Computed values

r2SCAN+rVV10 predicts that EtOH adsorbed on Ge(111), with one H on each top Ge atom (molecular adsorption, coverage 0.80 nm⁻²) (remark: not checked against measurements) has an E_slab+ads − E_slab − E_ads,free of -0.23 eV.

rev-vdW-DF2 predicts that MoCl4 on Mo3Si(110) with Si termination and an Cl precoverage of 7.4 per nm² (cell cross-section 1.35 nm^2) (remark: this method missed its lab check on clean surfaces; the layer rearranges into a higher form than its reference, and a lower one may exist) has a chemisorption or physisorption energy (negative if bound) of -0.66 eV.

optB88-vdW//rev-vdW-DF2 predicts that the N2/Rh(100) adsorption system (remark: the same calculation in rev-vdW-DF2 missed its lab check) has a chemisorption or physisorption energy (negative if bound) of -0.65 eV and a reaction energy of formation from gaseous NH3 and gaseous H2 of 0.90 eV.

r2SCAN+rVV10//rev-vdW-DF2 gives N(CH3)3 adsorbed on the Al-terminated NiAl(100) surface (remark: the same calculation in rev-vdW-DF2 missed its lab check) a chemisorption or physisorption energy (negative if bound) of -1.28 eV and a formation energy referenced to gas-phase CH4, NH3 and H2 of 1.68 eV.

r2SCAN+rVV10 gives SiH(NMe2)3 adsorbed on bare wurtzite ZnO(10-10) (molecular adsorption, coverage 0.75 nm⁻²) (remark: not checked against measurements; partly dissociated, with a bond stretched by over 18%; at best metastable, as a reacted form is lower in r2SCAN+rVV10) an E_slab+ads − E_slab − E_ads,free of -2.46 eV.

RPBE//rev-vdW-DF2 predicts that RuCl2(CO)3 adsorbed on the CH3-precovered Al-terminated RuAl(100) surface (5.6 CH3/nm²) (cell cross-section 1.07 nm^2) (remark: the same calculation in rev-vdW-DF2 missed its lab check on clean surfaces; the layer rearranges into a higher form than its reference, and a lower one may exist) has a chemisorption or physisorption energy (negative if bound) of -0.44 eV.

ωB97M-V//r2SCAN+rVV10 gives H2O2 adsorbed on an α-cristobalite SiO2(101) slab carrying 4.9 F per nm² (molecular adsorption, coverage 0.61 nm⁻²) (remark: not checked against measurements) an E_slab+ads − E_slab − E_ads,free of -0.39 eV.

RPBE-D3//r2SCAN+rVV10 gives MoO2Cl2 adsorbed on fluorinated bixbyite In2O3(111) with 10.1 F per nm² (molecular adsorption, coverage 0.56 nm⁻²) (remark: not checked against measurements; one of several forms of this termination; at best metastable, as a reacted form is lower in r2SCAN+rVV10) an E_slab+ads − E_slab − E_ads,free of -0.80 eV.

optB88-vdW//rev-vdW-DF2 predicts that N2H4 on Ru(0001) with 2.9 TMM nm⁻² preadsorbed (1.02 nm² cell, tmm: trimethylenemethane) (remark: the same calculation in rev-vdW-DF2 missed its lab check on clean surfaces) has a chemisorption or physisorption energy (negative if bound) of -0.58 eV and a ΔΔE_ads vs. clean surface (positive = weaker binding) of 1.09 eV.

HSE06-D3//r2SCAN+rVV10 gives Si(OEt)4 adsorbed on bare β-Si3N4(0001) (coverage 0.67 per nm², intact) (remark: not checked against measurements; partly dissociated, with a bond stretched by over 18%; the surface is metastable, as it has a lower form) an E_slab+ads − E_slab − E_ads,free of -5.73 eV.

r2SCAN+rVV10//rev-vdW-DF2 gives Ru(CO)4 adsorbed on Ru/Si-terminated CsCl-type RuSi(110) precovered with 6.2 CH3 per nm² (cell cross-section 0.97 nm^2) (remark: the same calculation in rev-vdW-DF2 missed its lab check on clean surfaces; the surface itself rearranges; an adsorbed state may be short-lived) a chemisorption or physisorption energy (negative if bound) of -3.13 eV.

vdW-DF2 gives N2O on clean Ni(111) (molecular adsorption, coverage 1.20 nm⁻²) (remark: the same calculation in r2SCAN+rVV10 missed its lab check; at best metastable, as a reacted form is lower in r2SCAN+rVV10) an E_slab+ads − E_slab − E_ads,free of -0.14 eV.

rev-vdW-DF2//r2SCAN+rVV10 gives C2H4 on amorphous HfO2 (6.7 F per nm²) (molecular adsorption, coverage 0.84 nm⁻²) (remark: not checked against measurements; one small patch, and a learned potential made the glass; the surface is metastable, as it has a lower form) an E_slab+ads − E_slab − E_ads,free of -0.50 eV.

r2SCAN+rVV10 gives acetic acid adsorbed on 4H-SiC(000-1), with one H on each top C atom (molecular adsorption, coverage 1.02 nm⁻²) (remark: not checked against measurements) an E_slab+ads − E_slab − E_ads,free of -0.29 eV.

r2SCAN+rVV10//rev-vdW-DF2 gives RhCl(CO)2 on the Al/Rh-terminated (110) surface of RhAl at an initial C2H5 coverage of 4.0 nm⁻² (cell cross-section 1.01 nm^2) (remark: the same calculation in rev-vdW-DF2 missed its lab check on clean surfaces) a chemisorption or physisorption energy (negative if bound) of -3.52 eV.

ωB97M-V//r2SCAN+rVV10 predicts that GaMe3 adsorbed on bare amorphous Al2O3 (molecular adsorption, coverage 0.90 nm⁻²) (remark: not checked against measurements; partly dissociated, with a bond stretched by over 18%; one small patch, and a learned potential made the glass; at best metastable, as a reacted form is lower in r2SCAN+rVV10) has an E_slab+ads − E_slab − E_ads,free of -1.84 eV.

r2SCAN+rVV10//rev-vdW-DF2 gives atomic Cl on CH3CH(CH2)CH3-precovered (3.3 nm⁻²) Al/Co-terminated CoAl(110) (cell cross-section 0.91 nm^2) (remark: the same calculation in rev-vdW-DF2 missed its lab check on clean surfaces; the slab's lower magnetic state isn't used) a chemisorption or physisorption energy (negative if bound) of -4.15 eV and a ΔΔE_ads vs. clean surface (positive = weaker binding) of -0.16 eV.

RPBE//rev-vdW-DF2 gives cyclo[C(CO)CHCHCHCH] adsorbed on Ir(100) (remark: the same calculation in rev-vdW-DF2 missed its lab check) a chemisorption or physisorption energy (negative if bound) of -2.41 eV and a formation energy referenced to gas-phase H2O, CH4 and H2 of 7.36 eV.

rev-vdW-DF2 predicts that Mo(PF3)6 on H-precovered Mo(110) (4.6 H/nm²) (cell cross-section 1.75 nm^2) (remark: this method missed its lab check on clean surfaces; a ligand is bound by another atom than usual) has a chemisorption or physisorption energy (negative if bound) of -0.66 eV.

r2SCAN+rVV10 gives ZrCl4-adsorbed graphite(0001) (molecular adsorption, coverage 0.77 nm⁻²) (remark: not checked against measurements) an E_slab+ads − E_slab − E_ads,free of -0.49 eV.

RPBE//rev-vdW-DF2 gives Co(acac)3 adsorbed on Co/Si-terminated CoSi2(110) (acac: acetylacetonate) (remark: the same calculation in rev-vdW-DF2 missed its lab check) a chemisorption or physisorption energy (negative if bound) of 1.55 eV and a ΔE_form (ref. Co(s), CH4(g), H2O(g), H2(g)) of 20.69 eV.

r2SCAN+rVV10 predicts that aniline adsorbed on bare tetragonal SrTiO3(001), SrO-ended (molecular adsorption, coverage 0.83 nm⁻²) (remark: the real surface's reconstruction is left out) has an E_slab+ads − E_slab − E_ads,free of -1.01 eV.

r2SCAN+rVV10//rev-vdW-DF2 gives SiH3Cl adsorbed on Si-terminated MnP-type RhSi(011) (axes b < a < c) precovered with 4.4 CH2CHCH2 per nm² (cell cross-section 1.58 nm^2) (remark: the same calculation in rev-vdW-DF2 missed its lab check on clean surfaces; an adsorbed state may be short-lived) a chemisorption or physisorption energy (negative if bound) of -0.35 eV.

RPBE-D3//r2SCAN+rVV10 gives SiH2I2 adsorbed on Si(111)-(1×1)-Cl with monolayer Cl termination of the top Si atoms (molecular adsorption, coverage 0.87 nm⁻²) (remark: not checked against measurements) an E_slab+ads − E_slab − E_ads,free of -0.31 eV.

r2SCAN+rVV10 gives AlEt3 adsorbed on bare AlN(10-10) (coverage 1.08 per nm², intact) (remark: not checked against measurements; partly dissociated, with a bond stretched by over 18%; counts from the monomer, though the vapour can be largely dimers; at best metastable, as a reacted form is lower in r2SCAN+rVV10) an E_slab+ads − E_slab − E_ads,free of -3.55 eV.

r2SCAN+rVV10 predicts that CoCp2 adsorbed on a free monolayer of WS2 (coverage 0.72 per nm², intact) (remark: not checked against measurements; the gap nearly closes, so it's sensitive to the cell and method) has an E_slab+ads − E_slab − E_ads,free of -0.57 eV.

optB88-vdW//rev-vdW-DF2 gives SiH3Br adsorbed on the TiSi2 (131) facet terminated by silicon and titanium (C54 structure, a axis shortest, c axis longest) (remark: the same calculation in rev-vdW-DF2 missed its lab check; some starts fell apart, so it may be short-lived) a chemisorption or physisorption energy (negative if bound) of -1.62 eV and a formation energy referenced to gas-phase SiH4, HBr and H2 of -2.38 eV.

r2SCAN+rVV10//rev-vdW-DF2 gives Ni(CO)4 on nickel-terminated δ-Ni2Si(100) (axes b < a < c) with a pre-existing CO coverage of 3.8 per nm² (cell cross-section 1.05 nm^2) (remark: the same calculation in rev-vdW-DF2 missed its lab check on clean surfaces; the layer rearranges into a higher form than its reference, and a lower one may exist; it may split as it lands) a chemisorption or physisorption energy (negative if bound) of -1.85 eV.

HSE06-D3//r2SCAN+rVV10 gives XeF2 on fluorinated bixbyite Y2O3(111) (3.1 bridging F/nm²) (molecular adsorption, coverage 0.52 nm⁻²) (remark: not checked against measurements; at best metastable, as a reacted form is lower in r2SCAN+rVV10) an E_slab+ads − E_slab − E_ads,free of -0.72 eV.

r2SCAN+rVV10 predicts that CF2 adsorbed on InP(100)-(2×2), ending in P dimers with one H each (coverage 0.72 per nm², intact) (remark: not checked against measurements; at best metastable, as a reacted form is lower in r2SCAN+rVV10; a bond of the surface opens) has an E_slab+ads − E_slab − E_ads,free of -1.58 eV.

r2SCAN+rVV10//rev-vdW-DF2 predicts that SiHCl3 on NiSi(111), Ni/Si-terminated, precovered with EtCp at 1.9 nm⁻² (cell cross-section 1.54 nm^2) (remark: the same calculation in rev-vdW-DF2 missed its lab check on clean surfaces) has a chemisorption or physisorption energy (negative if bound) of -0.53 eV.

RPBE//rev-vdW-DF2 predicts that Si3H8 adsorbed on (112)-oriented, Si-terminated tetragonal MoSi2 after prior adsorption of 5.6 I atoms/nm² (cell cross-section 1.24 nm^2) (remark: the same calculation in rev-vdW-DF2 missed its lab check on clean surfaces; the surface itself rearranges; the search may have missed a lower arrangement of the layer) has a chemisorption or physisorption energy (negative if bound) of 0.45 eV and a ΔΔE_ads vs. clean surface (positive = weaker binding) of 0.18 eV.